Computed values

Al2LiNaO4 (R-3m, No. 166), superlattice with a 1 + 1 repeat; DFT (r2SCAN); heat of formation -2.9 eV atom⁻¹
Ta2V2W (R-3m, No. 166); SCAN (remark: doubtful: it includes the strain energy of another functional's geometry); heat of formation 0.0 eV atom⁻¹
TeV3 (Pm-3n, No. 223); PET-OMAD-S (machine-learned potential); heat of formation -0.2 eV atom⁻¹
Cu2GeS3 (P31m); SOGGA; heat of formation -0.3 eV atom⁻¹; vs measured: Cu2GeS3 (Cc): formation enthalpy = -226 kJ/mol (298 K, EMF)
AlN2Nb4Si (P-6m2, No. 187); rev-vdW-DF2 (remark: doubtful: it includes the strain energy of another functional's geometry); heat of formation -0.8 eV atom⁻¹
AgAsN2 (I-42d, No. 122); optB88-vdW; heat of formation 0.6 eV atom⁻¹
Ag3Ba2CuO4 (C2/m, No. 12); DFT (r2SCAN); heat of formation -1.3 eV atom⁻¹
As4GeSnZn2 (I-4, No. 82); DFT (PBEsol); heat of formation -0.1 eV atom⁻¹
Cu3MgTi2 (P4/mmm, No. 123); r2SCAN+D3(BJ); heat of formation -0.1 eV atom⁻¹
strontium metaniobate (Pbam, No. 55); WC (remark: doubtful: it includes the strain energy of another functional's geometry); heat of formation -3.0 eV atom⁻¹
HfMoCN (P31m); DFT (r2SCAN); heat of formation -0.6 eV atom⁻¹
Mo3Ag2Cu3 (Amm2); hybrid DFT (HSE06) (remark: doubtful: it includes the strain energy of another functional's geometry); heat of formation 0.5 eV atom⁻¹
Cd3HgS3Se (R3m, No. 160); DFT (r2SCAN); heat of formation -0.7 eV atom⁻¹
AgBZn2 (R3m, No. 160); DFT (r2SCAN); heat of formation 0.5 eV atom⁻¹
Pt2S2SeTe (Pm, No. 6); rVV10; heat of formation -0.4 eV atom⁻¹
GaScZr (I4mm, No. 107); DFT (PBEsol); heat of formation -0.4 eV atom⁻¹
Ca3In2Mg3 (P-62m, No. 189); PBEsol+D3 (remark: doubtful: it includes the strain energy of another functional's geometry); heat of formation -0.2 eV atom⁻¹
Cu2GeLaSi (I4mm, No. 107); DFT (r2SCAN); heat of formation -0.6 eV atom⁻¹
GeZn2Zr (I4/mmm, No. 139); PET-OMAD-S (machine-learned potential); heat of formation -0.3 eV atom⁻¹
Hf2SeTe3 (Cm, No. 8); r2SCAN+D3(BJ); heat of formation -1.1 eV atom⁻¹
AlGaZn2 (C2/m, No. 12); rMS-RPBEl; heat of formation 0.0 eV atom⁻¹
SnHg5Se5Te (P3m1); PET-OMat-S (machine-learned potential); heat of formation -0.1 eV atom⁻¹
S2Se2SnZn3 (Cmmm, No. 65); r2SCAN+SOC; heat of formation -0.5 eV atom⁻¹
Mg2AuAl3 (R-3m); DFT (PBEsol); heat of formation -0.2 eV atom⁻¹
Al2BPt6 (Fm-3m, No. 225); LAK (remark: doubtful: it includes the strain energy of another functional's geometry); heat of formation -0.5 eV atom⁻¹
Cd4Se3Te (R-3m, No. 166); PET-MAD-S 1.6 (machine-learned potential); heat of formation -0.6 eV atom⁻¹
BiSb3Se4Te2 (Cm, No. 8); PET-OMAD-S+D3(BJ) (machine-learned potential); heat of formation -0.2 eV atom⁻¹
AgAlScZn (F-43m, No. 216); PET-OMAD-S (machine-learned potential); heat of formation -0.4 eV atom⁻¹
Br3Cl2In5 (C2/m, No. 12); DFT (PBEsol); heat of formation -0.7 eV atom⁻¹
CHfN3Nb3 (P3m1, No. 156); hybrid DFT (HSE06) (remark: doubtful: it includes the strain energy of another functional's geometry); heat of formation -1.2 eV atom⁻¹
BeSnSb2 (I-42d); DFT (PBEsol); heat of formation 0.0 eV atom⁻¹
AlLu3N (Pm-3m, No. 221); DFT (r2SCAN); heat of formation -1.1 eV atom⁻¹